At the r²SCAN+rVV10 level, Mg_5 on unpassivated Si(100) p(2×2) (buckled-dimer reconstruction) (lowest form found, unreacted with the surface) (remark: this method missed its lab check; may include a change of the surface itself) shows a binding energy per atom against isolated adatoms (positive if bound) of -0.07 eV.
According to HSE06+D3(BJ)//r²SCAN+rVV10, magnesium cluster (n = 6) on a bare monoclinic-phase HfO2(-111) substrate (lowest form found, unreacted with the surface) (remark: the same calculation in r2SCAN+rVV10 missed its lab check; a larger cell may hold a lower, longer shape; rests on an intact structure that is metastable against reacting with the surface) has a binding energy per atom against isolated adatoms (positive if bound) of 0.29 eV.
According to RPBE, Ni_3 on F-terminated TiN(111), F filling every site of the next N layer (lowest form found, unreacted with the surface) (remark: the same calculation in r2SCAN+rVV10 missed its lab check; rests on an intact structure that is metastable against reacting with the surface; an idealized termination) has a binding energy per atom against isolated adatoms (positive if bound) of 0.86 eV, an energy to detach one atom as an isolated adatom of 1.61 eV, an energy per atom relative to the bulk metal of 2.46 eV and a binding energy per atom against free atoms (positive if bound) of 1.68 eV.
According to PBEsol, a 2-atom Re cluster on monolayer MoTe2 (lowest form found, unreacted with the surface) (remark: the same calculation in r2SCAN+rVV10 missed its lab check; an atom lies within the surface; includes the cost of raising sunken adatoms to the surface; rests on an intact structure that is metastable against reacting with the surface) has a binding energy per atom against isolated adatoms (positive if bound) of -1.65 eV and an energy to detach one atom as an isolated adatom of -3.30 eV.
According to rev-vdW-DF2, a supported Re cluster (3 atoms) on clean TiO2(110) in the rutile structure (lowest form found, unreacted with the surface) (remark: the same calculation in r2SCAN+rVV10 missed its lab check; rests on an intact structure that is metastable against reacting with the surface; depends on the slab's thickness) has a binding energy per atom against isolated adatoms (positive if bound) of 1.77 eV and an energy to detach one atom as an isolated adatom of 2.62 eV.
According to PBEsol, Sn_3 supported on single-layer h-BN (lowest form found, unreacted with the surface) (remark: the same calculation in r2SCAN+rVV10 missed its lab check) has a binding energy per atom against isolated adatoms (positive if bound) of 1.61 eV and an energy to detach one atom as an isolated adatom of 2.81 eV.
At the PBEsol level, a 2-atom iron cluster on the bare (0001) face of β-Si3N4 (lowest form found, unreacted with the surface) (remark: the same calculation in r2SCAN+rVV10 missed its lab check; the surface is metastable, as it has a lower form) shows a binding energy per atom against isolated adatoms (positive if bound) of -0.12 eV, an energy to detach one atom as an isolated adatom of -0.25 eV, an energy per atom relative to the bulk metal of 0.63 eV and a binding energy per atom against free atoms (positive if bound) of 5.02 eV.
At the RPBE level, 2-atom Pd cluster on the Ti(0001) surface (lowest form found, unreacted with the surface) (remark: the same calculation in r2SCAN+rVV10 missed its lab check; the slab's magnetism may be an artefact) shows a binding energy per atom against isolated adatoms (positive if bound) of 0.03 eV, an energy to detach one atom as an isolated adatom of 0.06 eV and a binding energy per atom against free atoms (positive if bound) of 4.26 eV.
According to r²SCAN+rVV10, a 2-atom Sn nanocluster on the clean (10-10) face of wurtzite-type ZnO (lowest form found, unreacted with the surface) (remark: this method missed its lab check; rests on an intact structure that is metastable against reacting with the surface) has a binding energy per atom against isolated adatoms (positive if bound) of 0.52 eV and an energy to detach one atom as an isolated adatom of 1.05 eV.